We ran DD-RSH-CAM on a Hf dopant on a Ba site in rhombohedral barium titanium oxide (#160) (remark: this charge state isn't settled) and found that its distance from the Hf atom to its nearest neighbour, O (charge +2) is 2.01 Å, its displacement of the Hf atom from the lattice site (charge +2) is 0.90 Å, its distance from the Hf atom to its nearest neighbour, O (charge +1) is 1.99 Å and its displacement of the Hf atom from the lattice site (charge +1) is 0.89 Å. We ran PBEsol on HSE06 geometries on the model's 9 O atoms bonded to two Hf and one La in the amorphous HfO2 in a stack of La-doped HfO2/SiO2 on Si(001) (remark: atoms' shifts narrowly missed their lab check; one small model of the interface; includes this model's interface dipole) and found that its mean initial-state O 1s binding-energy shift (relative to the mean line inside the amorphous SiO2 on the channel's upper face) is -0.93 eV, its lowest initial-state O 1s binding-energy shift (relative to the mean line inside the amorphous SiO2 on the channel's upper face) is -1.24 eV and its highest initial-state O 1s binding-energy shift (relative to the mean line inside the amorphous SiO2 on the channel's upper face) is -0.70 eV. We ran PBEsol on HSE06 geometries on Mn at a substitutional site in c-elemental silicon (charge +1, spin 1, about Td symmetry, nucleus: Si with 4 Si at 2.36 Å, 5.95 Å from the atom with the most spin, mean of 12 alike) (remark: may be spin-contaminated; the isotropic part lacks core polarization) and found that its isotropic ²⁹Si hyperfine coupling a is 1.13 MHz and its axial ²⁹Si hyperfine coupling b (A∥ = a + 2b) is 0.84 MHz. When an anatase cell of 16 TiO$_{2}$ units in which lutetium replaces 2 of the titanium atoms and 1 oxygen atom is missing (lowest arrangement found, stress-free, space group P1, the ideal anatase cell's axes a ≤ b) is calculated with r²SCAN+rVV10 (remark: this method missed its lab check; functionals disagree on whether it's polar; the cell is polar, so this may be a frozen ferroelectric's response), the soft-mode frequency along a is 38 cm-1, the soft-mode frequency along b is 79 cm-1, the soft-mode frequency along c is 317 cm-1, the soft-mode share of the ionic permittivity along a is 0.54, the soft-mode share of the ionic permittivity along b is 0.32 and the soft-mode share of the ionic permittivity along c is 0.14.